Compound & System & Method & net Bader charge of the ruthenium atom in the ground state [e] & Bader charge on core-ionised Ru, counting the hole's positive charge [e] \\
\hline
O(2×2)/Ru(0001) surface with hcp-site O at 1/4 ML coverage & surface Ru atom (bonded to 9 Ru, and to O of the adsorbate; 1.2 Å below the adsorbate-free surface's top heavy atom) beside intact adsorbed CF3COOH, adsorbed at an areal density of 0.99/nm² & r2SCAN on r2SCAN+rVV10 geometries & 0.17 & -0.13 \\